{"formula": "tetragonal Ba2GeHfO6", "sg": "P4/mmm", "xc": "HSE06", "calculated smallest direct gap [eV]": 4.897, "median energy of the optical transitions [eV]": 11.34}
{"formula": "monoclinic hafnium vanadium tungsten oxide HfVW2O10", "sg": "Cm", "xc": "PBEsol", "volume [Å³/atom]": 13.2}
{"formula": "YMn2C2", "sg": "I4/mmm", "case": "spins ferromagnetic", "xc": "LDA", "density of states within about 0.4 eV of the Fermi level [states/eV per atom]": 0.862, "largest spin moment on one atom [μB]": 0.002}
{"formula": "hexagonal tin selenide Sn2Se", "sg": "P63/mmc", "xc": "optB88-vdW", "volume [Å³/atom]": 29.0}
{"formula": "monoclinic C8H4Cl2N2", "sg": "C2/c", "case": "at 2 GPa", "xc": "PBEsol0", "calculated band gap [eV]": 3.82}
{"formula": "orthorhombic ordered ZrS1.5Se0.5", "sg": "Fmm2", "case": "at 4 GPa", "xc": "HSE06+D3(BJ)", "density of states within about 0.2 eV of the Fermi level [states/eV per atom]": 0.152}
{"formula": "orthorhombic B4InN5", "sg": "Imm2", "xc": "PBEsol", "volume [Å³/atom]": 7.3}
{"formula": "tetragonal FeLuNS", "sg": "P4/mmm", "xc": "r2SCAN", "remark": "not the ground state; doubtful", "longitudinal speed of sound in a polycrystal [km/s]": 5.233, "transverse speed of sound in a polycrystal [km/s]": 2.922, "elastic Debye temperature [K]": 395.1}
{"formula": "Sn4Zn3PbSe2Te6", "sg": "Pm", "xc": "HSE06", "calculated smallest direct gap [eV]": 0.807}
{"formula": "tetragonal molybdenum nickel arsenide MoNi9As2", "sg": "P4/mmm", "case": "biaxially strained by +1.2% in the (110) plane", "xc": "PBEsol", "volume [Å³/atom]": 11.4}
{"formula": "trigonal strontium silver zinc arsenide Sr3Ag2Zn2As4", "sg": "P-3m1", "xc": "PET-OMAD-S (machine-learned potential)", "bulk modulus [GPa]": 55}
{"formula": "ZrTaSnS6", "sg": "Cm", "xc": "rVV10", "density of states within about 0.2 eV of the Fermi level [states/eV per atom]": 0.275, "shear modulus (Hill average) [GPa]": 22.87, "Young's modulus (Hill average) [GPa]": 56.80, "Poisson's ratio (Hill average)": 0.242}